DFT results

Crystal; Space group; Functional; Result
As2BiO8Tl3; P-3m1, no. 164; r2SCAN shifted to the HSE06 gap + spin-orbit coupling; "long-wavelength index of refraction 2.15; optical permittivity ε_opt 4.61; real part of the complex refractive index at 589 nm 2.24; long-wavelength refractive-index anisotropy 0.056; Δn at 589 nm 0.072; Abbe number Vd 16"
BiNaSTe; R3m, no. 160; r2SCAN shifted to the HSE06 gap + spin-orbit coupling; "long-wavelength index of refraction 3.54; optical permittivity ε_opt 12.5; real part of the complex refractive index at 589 nm 3.96; long-wavelength refractive-index anisotropy 0.522; Δn at 589 nm 0.111; photon energy hν at the 1 per micron onset of direct absorption 1.16 eV"
Cs2NpBr4Cl2; C2/m; r2SCAN+rVV10 shifted to the HSE06 gap; "long-wavelength index of refraction 1.80; optical permittivity ε_opt 3.24; real part of the complex refractive index at 589 nm 1.84; long-wavelength refractive-index anisotropy 0.043; Δn at 589 nm 0.052; Abbe number Vd 28"
C4H8N2OS; P2_1/c, no. 14; r2SCAN+rVV10 shifted to the HSE06 gap; "long-wavelength index of refraction 1.73; optical permittivity ε_opt 2.98; real part of the complex refractive index at 589 nm 1.77; long-wavelength refractive-index anisotropy 0.219; Δn at 589 nm 0.254; Abbe number Vd 25"
Bi2Se4V; C2/m, no. 12; r2SCAN+rVV10 shifted to the HSE06 gap; "long-wavelength index of refraction 3.41; optical permittivity ε_opt 11.7; real part of the complex refractive index at 589 nm 3.79; long-wavelength refractive-index anisotropy 0.248; Δn at 589 nm 0.816; photon energy hν at the 1 per micron onset of direct absorption 1.53 eV"
Ba2ZrH8; Pnma; r2SCAN shifted to the HSE06 gap; "long-wavelength index of refraction 2.02; optical permittivity ε_opt 4.08; real part of the complex refractive index at 589 nm 2.09; long-wavelength refractive-index anisotropy 0.032; Δn at 589 nm 0.038; Abbe number Vd 19"
MoTe6W2; P3m1, no. 156; r2SCAN+rVV10 shifted to the HSE06 gap; "long-wavelength index of refraction 3.72; optical permittivity ε_opt 13.9; real part of the complex refractive index at 589 nm 4.60; long-wavelength refractive-index anisotropy 0.808; Δn at 589 nm 1.356; photon energy hν at the 1 per micron onset of direct absorption 1.41 eV"
ZnCrO4; P21/c; r2SCAN shifted to the HSE06 gap; "long-wavelength index of refraction 2.19; optical permittivity ε_opt 4.80; real part of the complex refractive index at 589 nm 2.31; long-wavelength refractive-index anisotropy 0.031; Δn at 589 nm 0.035; Abbe number Vd 14"
AcIrH4; C2/c; r2SCAN shifted to the HSE06 gap; "long-wavelength index of refraction 2.76; optical permittivity ε_opt 7.63; real part of the complex refractive index at 589 nm 3.18; long-wavelength refractive-index anisotropy 0.400; Δn at 589 nm 0.825; photon energy hν at the 1 per micron onset of direct absorption 2.28 eV"
CaCuScTe3; Pnma, no. 62; r2SCAN+rVV10 shifted to the HSE06 gap; "long-wavelength index of refraction 3.06; optical permittivity ε_opt 9.39; real part of the complex refractive index at 589 nm 3.89; long-wavelength refractive-index anisotropy 0.186; Δn at 589 nm 0.735; photon energy hν at the 1 per micron onset of direct absorption 1.42 eV"
AcAgO6Se2; R-3, no. 148; r2SCAN shifted to the HSE06 gap; "long-wavelength index of refraction 1.87; optical permittivity ε_opt 3.50; real part of the complex refractive index at 589 nm 1.90; long-wavelength refractive-index anisotropy 0.130; Δn at 589 nm 0.139; Abbe number Vd 39"
MgO16Ti3V5; P1, no. 1; r2SCAN+U shifted to the HSE06 gap; "long-wavelength index of refraction 2.60; optical permittivity ε_opt 6.76; real part of the complex refractive index at 589 nm 1.81; long-wavelength refractive-index anisotropy 0.273; Δn at 589 nm 0.384; photon energy hν at the 1 per micron onset of direct absorption 1.29 eV"
Cl2ITi; P-1, no. 2; r2SCAN+U+rVV10 shifted to the HSE06 gap; "long-wavelength index of refraction 2.06; optical permittivity ε_opt 4.23; real part of the complex refractive index at 589 nm 2.18; long-wavelength refractive-index anisotropy 0.099; Δn at 589 nm 0.139; photon energy hν at the 1 per micron onset of direct absorption 2.49 eV"
AuSc2NpO8; C2/m; r2SCAN shifted to the HSE06 gap; "long-wavelength index of refraction 2.26; optical permittivity ε_opt 5.10; real part of the complex refractive index at 589 nm 2.37; long-wavelength refractive-index anisotropy 0.276; Δn at 589 nm 0.313; photon energy hν at the 1 per micron onset of direct absorption 2.80 eV"
C14H12Cl2Te2; C2/c, no. 15; r2SCAN+rVV10 shifted to the HSE06 gap; "long-wavelength index of refraction 1.97; optical permittivity ε_opt 3.90; real part of the complex refractive index at 589 nm 2.06; long-wavelength refractive-index anisotropy 0.187; Δn at 589 nm 0.223; Abbe number Vd 14"
LiSr2Al(CN2)4; C2/c; r2SCAN shifted to the HSE06 gap; "long-wavelength index of refraction 1.80; optical permittivity ε_opt 3.23; real part of the complex refractive index at 589 nm 1.83; long-wavelength refractive-index anisotropy 0.558; Δn at 589 nm 0.601; Abbe number Vd 35"